First-principles data

Calculations on Cs2SCl4Br2 [I4/mmm] with WC (remark: without LO-TO splitting) yield a top zone-centre optical mode of 345 1/cm. With r²SCAN, we obtain for Ca2RuIrGaSi [Pmm2] (+2.25% shear strain between [010] and [100]) (remark: without LO-TO splitting) a top zone-centre optical mode of 359 1/cm. With HSE06, we obtain for FeW3 [Fm-3m, No. 225] (remark: not the ground state; without LO-TO splitting) a top zone-centre optical mode of 231 1/cm. Calculations on ScSb3STe5 [Pm, No. 6] with MACE-MPA-0+D3(BJ) (machine-learned potential) (remark: without LO-TO splitting) yield a top zone-centre optical mode of 218 1/cm.